DFT results

Calculations on NbZn3 on InAlAs2(110) with r2SCAN with HSE06 band edges (remark: this method failed its lab check) yield an electron barrier of 0.66 eV and a hole barrier of 0.70 eV.
Calculations on Au3In deposited on Ge(110) with r²SCAN yield an interface energy of 0.38 J/m².
Calculations on 4H-SiC covered by a-Hf0.6Sr0.4O1.6 with r2SCAN with hybrid band edges (remark: a learned potential made the glass; this method failed a lab check: barrier for electrons) yield an electron barrier of 0.236 eV.
With r²SCAN, we obtain for NiGe(001)/Ge(001) interface with P substituted for Ge (1.03×10¹⁴/cm²) (remark: the contact is strongly strained; an idealized interface; this method failed its lab check) an energy relative to the main interface site (in place of Ge, in the interior of NiGe) of 0.26 eV.
With r2SCAN with hybrid band edges, we obtain for amorphous Hf0.8Si0.2O2 on SiGe (remark: a learned potential made the glass; this method failed its lab check) an electron barrier of 2.363 eV and a hole barrier of 3.356 eV.
Calculations on HoMg(110) (Pm-3m) on BaAgSb(0001) (P6_3/mmc) with r2SCAN+rVV10 with HSE06 band edges (remark: this method failed a lab check: a barrier's change between two metals on one substrate; 4f levels left out) yield an electron barrier of 0.74 eV and a hole barrier of -0.39 eV.
Calculations on SnSb2Te4(0001) (R-3m) grown on HgCdO2(010) (C2/m) with r2SCAN+rVV10 yield a work of separation of 0.40 J/m², a shortest distance across of 3.02 Å and an interface dipole of -0.16 eV.
Calculations on Cd0.1875Mg0.8125Te/MgTe on Hg0.6875Cd0.3125Te(001) with HSE06 with spin–orbit coupling yield an electron barrier from the first layer into the second of 0.253 eV, a hole barrier from the first layer into the second of 0.138 eV, a computed first layer's gap of 2.537 eV and a computed second layer's gap of 2.928 eV.
Calculations on a crystalline W3ZrN4 gate on a-Al2O3, with 7 O/nm² at the interface with r²SCAN (remark: a learned potential made the glass) yield a work function of the parted electrode of 5.446 eV.
Calculations on TaN(100) (Fm-3m) grown on CdS(11-20) (P6_3mc) with r2SCAN+rVV10 (remark: this method failed a lab check: work of separation) yield a work of separation of 1.02 J/m².
Calculations on ZnSnP2(110) (I-42d) grown on CuInSe2(110) (I-42d) with r2SCAN+rVV10 yield a work of separation of 1.49 J/m², a shortest distance across of 2.22 Å and an interface dipole of 0.03 eV.
Calculations on MoSi2 deposited on Si(001) with r²SCAN yield an interface energy of 1.71 J/m².
With r2SCAN+rVV10, we obtain for TbZn(110) (Pm-3m) grown on SnS(100) (Pnma) (remark: this method failed a lab check: work of separation) a work of separation of 1.70 J/m².
With r2SCAN+rVV10 with HSE06 band edges, we obtain for the CuZn(110)–CdF2(111) (fluorite type) interface an electron barrier of 0.40 eV.
Calculations on Ni2B(110) (I4/mcm) on TlI(010) (Cmcm) with r2SCAN+rVV10 with HSE06 band edges (remark: this method failed a lab check: a barrier's change between two metals on one substrate) yield a hole barrier of 1.57 eV.
Calculations on the Na(110)–LaScO3(001) (orthorhombic perovskite type) interface with r2SCAN+rVV10 with HSE06 band edges yield an electron barrier of 1.54 eV.
Calculations on NbP(103) (I4_1md) on Cu2ZnGeSe4(101) (I-42m) with r2SCAN+rVV10 with HSE06 band edges (remark: this method failed a lab check: a barrier's change between two metals on one substrate) yield an electron barrier of 0.34 eV and a hole barrier of 0.46 eV.
Calculations on the Ni(001)–Si3N4(0001) (β-silicon nitride structure) interface with r2SCAN+rVV10 yield a spacing of 1.48 Å.
With r2SCAN+rVV10, we obtain for the Os(0001)–TiC(110) (rock salt type) interface a spacing of 1.48 Å.
With r²SCAN, we obtain for ScB2 deposited on Si(001) an interface energy of 1.61 J/m².
Calculations on the Au(111)–ZnTiO3(0001) (ilmenite type) interface with r2SCAN+rVV10 (remark: this method failed a lab check: a work of adhesion's change between two substrates) yield a work of separation of 0.89 J/m², a work of adhesion (at most twice the metal's surface energy) of 0.89 J/m² and a contact angle of 106 degrees.
With r2SCAN+rVV10, we obtain for YSi2(001) (I4_1/amd) grown on ZrSiS(001) (P4/nmm) a work of separation of 0.47 J/m², a shortest distance across of 2.63 Å and a contact potential of -0.40 eV.
Calculations on the Sr(001)–MoSi-ended Mo3Si(001) (A15 type) interface with r2SCAN+rVV10 yield a work of separation of 2.00 J/m², a work of adhesion (at most twice the metal's surface energy) of 0.84 J/m², a contact angle of 0 degrees and a spacing of 2.43 Å.
Calculations on the CuAu(101)–HfGeO4(112) (scheelite type) interface with r2SCAN+rVV10 yield a spacing of 1.80 Å.
Calculations on InP3 deposited on AlGaN2(0001) with r²SCAN yield an interface energy of 1.47 J/m².
Calculations on RuSi(100) (P2_13) deposited on MgO(100) (Fm-3m) with r2SCAN+rVV10 with HSE06 band edges yield a valence offset (film less substrate) of 3.24 eV and a conduction offset (film less substrate) of -2.75 eV.
With r2SCAN+rVV10, we obtain for monolayer HfNBr stacked on monolayer PtSe2 a binding energy of 13.63 meV/Å², a spacing of 3.546 Å and an interface dipole of -0.109 eV.
With a dielectric-dependent hybrid with spin–orbit coupling, we obtain for the SrxPb1−xTiO3 (x = 0.5)–KNbO3 heterointerface (substrate: KNbO3(001)) (remark: this method failed a lab check: barrier for electrons) an electron barrier from the first layer into the second of -0.553 eV.
Calculations on Nb3In deposited on AlN(0001) with r²SCAN yield an interface energy of 1.96 J/m².
Calculations on Zr3In deposited on SiGe(001) with r²SCAN yield an interface energy of -0.19 J/m².
Calculations on P-3m1 PtTe2(0001) on R-3m RbTbS2(0001) with r2SCAN+rVV10 (remark: this method failed a lab check: work of separation) yield a work of separation of 0.30 J/m².
Calculations on HoRh(100) (Pm-3m) grown on Ca3Ti2O7(100) (Cmc2_1) with r2SCAN+rVV10 yield a shortest distance across of 2.12 Å and an interface dipole of 1.92 eV.